Simulation summary

1. IrO2 (P4_2/mnm, tetragonal), solute Sb atoms, element-rich limits at μ_i = μ_i(pure element) or where a vacancy formation energy reaches zero, other compounds neglected: PBEsol on r2SCAN geometries (remark: the same calculation in r2SCAN missed its lab check; this route is in doubt) Ir-rich equilibrium activation enthalpy of diffusion via V_Ir, with its most stable site as the zero of energy 7.52 eV, Q (V_Ir mechanism, equilibrium, O-rich, from the most stable site) 4.87 eV